Calculated properties

Nb4Pd (space group Fmmm, #69) by DFT-r2SCAN => formation energy -0.1 eV per atom
Cs2ThO3 (space group C2/m) by DFT-r2SCAN => formation energy -2.7 eV per atom
Co2B (space group Pnma) by DFT-r2SCAN => formation energy -0.1 eV per atom
Ba2Pt4In3Bi (space group P-4m2, #115) by DFT-r2SCAN => formation energy -0.8 eV per atom